Sn2Li [P4/mmm, no. 123] | r2SCAN meta-GGA | share of sunlight that a flat surface absorbs 9 % | plasmonic quality −ε1/ε2 at 250 nm 0.40 | reflectance at 250 nm 46 % | transmittance of daylight through a film 10 nm thick 26 %
TlK3O2 [Imm2, no. 44], temperature: 300 | Boltzmann equation in r2SCAN | mean lattice thermal conductivity at 300 K by the Boltzmann equation in r2SCAN 0.94 W/(m K)
Pd2ThH [I4/mmm, no. 139] | r2SCAN+rVV10 | highest plasma frequency of any direction 4.37 eV | difference between the highest and the lowest plasma frequency 1.38 eV
ThS2O8 [P4/nnc, no. 126] | r2SCAN meta-GGA | density 4.28 g/cm³ | energy above competing phases -300 meV/atom | cohesive energy 5.40 eV/atom; vs expt.: ThS2O8 (phase not stated): density = 4.225 g/cm³ (290 K)